We ran DFT-r2SCAN on monoclinic Mn2Fe4AlS8 [C2] and found that its volumetric mass density is 3.35 g/cc, its energy of cohesion is 4.25 eV per atom and its density of states at the Fermi energy is 0.513 per eV per atom.
We ran r2SCAN+rVV10 on monoclinic CmBO3 [P21/m] and found that its formation energy per atom is -3.2 eV per atom.
We ran DFT-r2SCAN on LiAuSb [F-43m] and found that its formation energy per atom is -0.3 eV per atom.
When KFe3SiO7 [P3] is calculated with r2SCAN+U, the magnetic moment is 0.4 μB per atom.